Simulation summary

compound	space group	system	method	remark	result
Cu2HgS2Se2Si	Fmm2, #42	-	HISS	-	mean electron mass 0.19 electron masses
AlB2-type ScZn2	-	under biaxial strain of -2% in the (0001) plane	DFT (LDA)	-	density of states within about 0.2 eV of the Fermi level 0.698 states/eV per atom; mean Fermi velocity 4.568 10⁵ m/s; energy relative to the unstrained cell 9.742 meV/atom; mean in-plane stress, positive in tension -5.327 GPa
Cl4MgNa2	Cmmm, #65	-	DFT (r2SCAN)	-	static permittivity 4.9
BaNi2Si	R-3m, #166	-	DFT (r2SCAN)	-	resistivity at 300 K 17.9 μΩ cm
IrPdZnGa	F-43m	-	MACE-MPA-0 (machine-learned potential)	-	volume 14.3 Å³ per atom
SiTi3Zn2	P4/mmm, #123	-	DFT (r2SCAN)	-	density 5.643 g/cm³; mean distance to the nearest neighbour 2.704 Å; lattice constant a 2.741 Å; lattice constant c 11.85 Å; mean distance from the Si site to its 12 nearest neighbours 2.691 Å
Cu3HfS4	P-43m, #215	-	MACE-MPA-0 (machine-learned potential)	-	energy of formation -0.65 eV per atom
CaMoN2	P63/mmc	-	optB88-vdW	doubtful: the gap is so narrow that the bands may be crossed or inverted	computed smallest direct gap 0.968 eV
FeMnZn4	P4/mmm, #123	-	PET-OMat-S (machine-learned potential)	-	lowest optical phonon at the zone centre (negative if imaginary) 66.68 cm⁻¹
C3InNSn3	Pm, #6	-	DFT (PBEsol)	-	lowest optical phonon at the zone centre (negative if imaginary) 92.25 cm⁻¹
InRu3Zr2	P4/mmm, #123	-	r2SCAN+rVV10	-	energy of formation -0.56 eV per atom
GePd5	C2/m, #12	-	DFT (r2SCAN)	-	energy of formation -0.28 eV per atom
Ga4GeSb2Te	I-42m	-	DFT (PBEsol)	-	volume 27.4 Å³ per atom
MgO2Zn	P-6m2, #187	pressure: 4 GPa	DFT (r2SCAN)	-	volume 10.9 Å³ per atom
Cu2GaPt3	P2/m, #10	-	DFT (PBEsol)	-	density of states within about 0.4 eV of the Fermi level 0.403 states/eV per atom; highest zone-centre vibration of the computed cell 234.7 cm⁻¹
Ag2InS4Sc	I-4, #82	-	DFT (PBEsol)	-	computed smallest direct gap 1.520 eV
beta-O2Se	-	(001) biaxial strain, ε_∥ = +1.6%, ε_⊥ = 0	optB88-vdW	-	energy relative to the unstrained cell 1.525 meV/atom; mean in-plane stress, positive in tension 1.362 GPa
HgPb2Se6Sn3	C2/m, #12	under uniaxial strain of -2% in the [010] direction	DFT (r2SCAN)	-	lattice constant a 18.57 Å; lattice constant b 4.246 Å; lattice constant c 8.823 Å; density 7.159 g/cm³; mean distance to the nearest neighbour 2.813 Å; shortest distance from Sn to its first shell of neighbours 2.723 Å
Cd2GaNaO4	I-42m, #121	-	hybrid DFT (HSE06)	-	computed smallest direct gap 2.482 eV; hole mass (harmonic mean over directions) 0.849 m_e
PRbSn	R3m, #160	-	MACE-MPA-0 (machine-learned potential)	-	energy of formation -0.36 eV per atom
Sc2Te	P4/nmm	-	MACE-MPA-0 (machine-learned potential)	-	energy of formation -0.72 eV per atom
In2S5SeY2	Cm, #8	-	r2SCAN+D3(BJ)-ATM	-	volume 26.0 Å³ per atom
AgCuHgS4Si	I-4, #82	-	DFT (PBEsol)	-	volume 20.1 Å³ per atom
C2MgO6Pb	R-3, #148	-	DFT (r2SCAN)	doubtful	hole mass (harmonic mean over directions) 2.793 m_e
antiperovskite InNSc3	Pm-3m, #221	under uniaxial strain of -3.6% in the [110] direction	DFT (PBEsol)	-	lowest optical phonon at the zone centre (negative if imaginary) 149.2 cm⁻¹
Te	P3121, #152	under uniaxial strain of +0.5% in the [0001] direction	DFT (PBEsol)	doubtful: it relaxed to a cell whose proportions differ from the given one's by over 8%	lowest optical phonon at the zone centre (negative if imaginary) 81.04 cm⁻¹
Hf3As4	I-43d	-	mBEEF	-	volume 18.4 Å³ per atom
PtAuCuZn	Pmmm	-	hybrid DFT (HSE06)	-	density of states within about 0.2 eV of the Fermi level 0.157 states/eV per atom; mean Fermi velocity 8.882 10⁵ m/s
Sr2SeH2	P-3m1	-	DFT (PBEsol)	-	hole mass (harmonic mean over directions) 0.516 m_e; shear modulus (Hill average) 26.17 GPa; Young's modulus (Hill average) 64.58 GPa; elastic constant C11 70.19 GPa; elastic constant C12 20.49 GPa
CuNi2Sn	P4/mmm, #123	-	vdW-DF-cx	doubtful: it includes the strain energy of another functional's geometry	energy of mixing from Ni3Sn and Cu3Sn in the Pm-3m structure -9.048 meV/atom
Ga4Pd3Y	P4/mmm, #123	-	DFT (PBEsol)	-	bulk modulus 113 GPa
Be4O3Se	P-43m, #215	-	PET-OMat-S (machine-learned potential)	-	bulk modulus 140 GPa